First-principles data

Q: What does ωB97M-V/SMD//B3LYP-D4 with no outer waters give for the aqueous species Sn(C₃H₂O₄)₂²⁻ (seesaw, singlet, ligand bound by 4 carboxyl O; ligand, in any protonation state: malonate)?
A: The WBI_min(Sn–O_carboxyl) is 0.32 and the max WBI(Sn–O_carboxyl) is 0.42.